Compound & Symmetry & System & Theory & Computed VBM–CBM gap [eV] & expt. \\
\hline
C$_3$H$_5$N$_9$ & P$\bar{1}$ & under biaxial strain of +2% in the (001) plane & rVV10 & 3.06 & - \\
NbW2Te6 & Cm & - & optB88-vdW & 0.00 & - \\
chalcopyrite zinc silicon diarsenide & - & [001] axis strained by +3.6%, remaining dimensions unchanged & GGA-PBEsol & 0.86 & unstrained ZnSiAs2 (chalcopyrite, I-42d): band gap = 1.74 eV (300 K) \\
Cu$_2$PbS$_2$Te & Imm2 & at 1.5 gigapascals & HSE06 & 0.00 & - \\